Calculated properties

[hybrid DFT (HSE06)] Sr₃Ca₃HfO₈ in C2/m (remark: doubtful: it includes the strain energy of another functional's geometry): ΔE_mix vs. Fm3̄m Sr₆HfO₈ and Fm3̄m Ca₆HfO₈ = 29.08 meV/atom